Calculated properties

[LDA] NdB4C2 (P4/mmm): calculated band gap = 0.00 eV